Crystal  Symmetry  Case  Functional  Result
CdInPSe  R3m  -  r2SCAN+D4  harmonic mean of the directional hole effective masses 0.184 m₀
Sc5Co(1 0 0) surface  C2/m  10.1 Å slab  PBEsol  workfunction 3.20 eV